With DFT (PBEsol), we obtain for a single Ru adatom on Pt(111) with a quarter monolayer of Cl (remark: a lower site may have been missed; it has partly or wholly broken a bond of the surface; functionals disagree on its spin; the clean slab's structure differs between functionals; the added element's arrangement is assumed) a minimum adatom–Cl distance at the TS of the lowest-barrier hop of 2.20 angstrom, a hTS of the easiest hop (zero at the clean surface's outermost atom) of 0.27 angstrom, a Bader partial charge at the lowest-barrier hop's transition state of 0.86 e and an absolute Hirshfeld spin moment of the adatom at the saddle point of the easiest hop of 0.15 Bohr magnetons.